{"compound": "Ru/Si-terminated CsCl-type RuSi(110) precovered with 14.4 Si per nm², with SiCl4 adsorbed", "system": "0.97 nm² surface supercell", "method": "rev-vdW-DF2", "adsorbate Cl–Si bond length [Å]": 2.04}
{"compound": "SiH2Cl2 adsorbed on the Si-terminated Mo3Si(110) surface pre-covered by 7.4 Br nm⁻²", "system": "1.35 nm² surface supercell", "method": "rev-vdW-DF2", "adsorbate Cl–Si bond length [Å]": 2.06, "adsorbate Si–H bond length [Å]": 1.48}